Within r2SCAN+D3, amorphous Ge33As6Te61 (remark: a learned potential made the glass) is found to have a formation energy E_f of 0.054 eV per atom. Within r2SCAN meta-GGA, amorphous 53SiO2-47MgO (mol%) (remark: a learned potential made the glass) is found to have a formation energy E_f of -2.921 eV per atom. Within r2SCAN meta-GGA, amorphous Si0.91Ti0.09O1.66N0.226 (remark: a learned potential made the glass) is found to have a formation energy E_f of -2.663 eV per atom. Within r2SCAN+D3, amorphous Ge36Sb19Te45 (remark: a learned potential made the glass) is found to have a formation energy E_f of 0.055 eV per atom.